DFT results

Ti(OH)3-OTi(OH)3 cluster model of TiO2 at the third transition state of titanium–oxygen bond scission by HF2⁻ in water, 1 further explicit water, etchant at 1 mol/L, a path on which the metal first binds the new group; at this point: Ti-O breaks by ωB97M-V/SMD//B3LYP-D4 -> WBI(Ti–O_leaving) 0.05, net atomic charge of the titanium centre from intrinsic atomic orbitals 1.46 e, IAO atomic charge on the departing O atom -0.78 e